Calculated properties

LiClO4·H2O (No. 15) by r2SCAN => bulk elastic modulus 29 GPa
CsRu2O8 (R-3m) by HSE06 => calculated spin-resolved band gap (one channel) 3.74 eV
Ca2YNi4Ga2 (C2/m) by r2SCAN => Y 4d orbital occupancy per atom 2.0, centroid of the occupied Y 4d PDOS (EF = 0) -2.35 eV, Ni 3d orbital occupancy per atom 9.0, centroid of the occupied Ni 3d PDOS (EF = 0) -1.77 eV, Ga 4s orbital occupancy per atom 1.4, centroid of the occupied Ga 4s PDOS (EF = 0) -6.90 eV
Sr2CaBN3 (No. 123) by r2SCAN shifted to the HSE06 gap => zero-frequency electronic refractive index 2.22, electronic dielectric constant 4.93, n(589 nm) 2.43, zero-frequency electronic birefringence Δn(0) 0.463, optical anisotropy Δn (589 nm) 0.584, absorption threshold for vertical transitions at α = 1 μm⁻¹ 2.23 eV